Calculated properties

- Ta2MnFe (space group P4/mmm), (110) surface, 6.4 Å film: r2SCAN meta-GGA surface energy γ 2.79 J/m²
- Cl₂INa(101̄0) (space group P6₃/mmc), film thickness 15.2 Å: HSE06 hybrid DFT surface energy γ 0.07 J/m²
- SrY4Se5 (space group C2/m), (100) surface, 11.8 Å film: DFT (PBEsol) surface energy γ 1.00 J/m²
- BaSr (space group P-3m1), (10-10) surface, 11.0 Å film: MS0 (remark: doubtful: it includes the strain energy of another functional's geometry) surface energy γ 0.34 J/m²
- FrLiPo (space group P4/nmm), (100) surface, 10.3 Å film: r2SCAN+SOC (remark: doubtful: it includes the strain energy of another functional's geometry) surface energy γ 0.24 J/m²
- AgMg₆Pt₂(101̄1) (space group P3̄m1), film thickness 14.4 Å: optPBE-vdW (remark: doubtful: it includes the strain energy of another functional's geometry) surface energy γ 0.83 J/m²
- Ag₂AlY₃(110) (space group P4/mmm), film thickness 5.0 Å: DFT (PBEsol) surface energy γ 1.18 J/m²
- Ag₂GeS₃(010) (space group Cc), film thickness 18.1 Å: HSEsol (remark: doubtful: it includes the strain energy of another functional's geometry) surface energy γ 0.40 J/m²
- HKS(112̄0) (space group R3m), film thickness 9.8 Å: HSE06 hybrid DFT surface energy γ 0.20 J/m²
- CoAu3Al6 (space group P3m1), (11-20) surface, 6.3 Å film: r2SCAN meta-GGA surface energy γ 1.23 J/m²
- ErPd₂Sn(110) (space group Fm3̄m), film thickness 9.4 Å: SevenNet-l3i5 (machine-learned potential) surface energy γ 0.73 J/m²
- CdPb₂SnTe₄(110) (space group P4mm), film thickness 12.6 Å: DFT-LDA (remark: doubtful: it includes the strain energy of another functional's geometry) surface energy γ 0.24 J/m²
- CrMo₄Ta₃(110) (space group P4/mmm), film thickness 4.5 Å: r2SCAN meta-GGA surface energy γ 2.91 J/m²
- Hg₂U(101̄0) (space group P6/mmm), film thickness 8.8 Å: HSE06 hybrid DFT (remark: doubtful: it includes the strain energy of another functional's geometry) surface energy γ 0.93 J/m²
- Cd3HgZnS5 (space group R3m), (11-20) surface, 6.1 Å film: PBEsol+D3 (remark: doubtful: it includes the strain energy of another functional's geometry) surface energy γ 0.67 J/m²
- IrRh2NiAl4 (space group R-3m), (10-10) surface, 6.0 Å film: DFT (PBEsol) surface energy γ 2.22 J/m²